Simulation summary

Crystal & System & Functional & Remark & Reaction energy (from the separated reactants to the separated products) [eV] & Reaction energy (from the separated reactants to the adsorbed products, before desorption) [eV] \\
\hline
α-cristobalite SiO2(101) with 4.9 F per nm² & etch step (*O)SiF3 + ClF3(g) → *OClF2 + SiF4(g) (ClF3 breaking the last Si-O back bond; once the site has reacted with 2 HF), 1.63 nm² cell & HSE06-D3(BJ)//r2SCAN+rVV10 with a ωB97M-V cluster correction & not checked against measurements; other bonds change too & 0.00 & -0.24 \\